compound	space group	system	theory	remark	result
Ca3Al3NbSi2O14	P321	O vacancy, site 2d at 1/3 2/3 0.78	DD-RSH-CAM	further charges may be stable	transition level (2+/0) above E_v 5.39 eV; transition level (2+/0) below E_c 2.28 eV
Na3Sn2ClF6	R-3c	Sb incorporated on the Sn sublattice, in the growth that favours it most	r²SCAN with HSE06 band edges	-	formation energy at the VBM for charge state +1 -1.27 eV; formation energy at the VBM for charge state 0 1.73 eV; formation energy at the VBM for charge state -1 5.03 eV
GaAlN2	Pmc21	Ga monovacancy	r²SCAN with HSE06 band edges	-	0–0 transition energy for electron capture starting from charge state -2 1.32 eV; Franck-Condon shift d_FC for capture of an electron by a center of charge -2 0.53 eV; average vibrational quantum for electron capture by a centre of charge -2 73 meV; lower bound to the Huang-Rhys S factor for electron capture at a centre in charge state -2 7.2; classical electron capture barrier ΔE_b (initial charge -2) 0.29 eV; E_em (radiative e⁻ capture, initial charge -2) 0.79 eV
Ag2CuAsO4	P1	(112) surface, ending in half a plane of O over O, O and O	r²SCAN	-	WF 5.74 eV
MnFeB2 (100)	P21/m	terminated by MnB over FeB	r²SCAN	-	magnetization integrated within the sphere around each topmost Mn atom 2.88 μB; magnetization integrated within the sphere around each topmost Fe atom 2.26 μB
ScHf4N5 (0001)	R-3m	terminated by a half layer of Sc over N	r²SCAN	-	scalar surface stress ½ Tr f (positive if tensile) 0.0 N/m
sulvanite-type Cu3NbS4 (110)	-	terminated by a half layer of Cu2S2 over CuNbS2, from the bulk band edges	r²SCAN	-	IP 5.03 eV
PdP2	C2/c	As incorporated on the P sublattice, in the growth that favours it most	r²SCAN with HSE06 band edges	-	E_form (E_F at midgap) 0.16 eV
Mg3ZnO4	Pm-3m	Zn monovacancy	r²SCAN with HSE06 band edges	further charges may be stable	number of unpaired spins in charge state -1 1; number of unpaired spins in charge state -2 0.00
antiperovskite Sc3InN (100)	Pm-3m	terminated by ScIn over Sc2N and, on the other side, terminated by Sc2N over ScIn	r²SCAN	-	average surface energy 1.46 J m-2; mean direction-averaged surface stress (tensile positive) 2.1 N/m
Sr(SCN)2	C2/c	F incorporated on the S sublattice	r²SCAN with HSE06 band edges	-	number of unpaired spins in charge state +1 0.00; number of unpaired spins in charge state 0 1; number of unpaired spins in charge state -1 0.00
BaBiBS4 (20-1)	C2/m	terminated by Ba over S, from the bulk band edges	HSE	-	IP 5.49 eV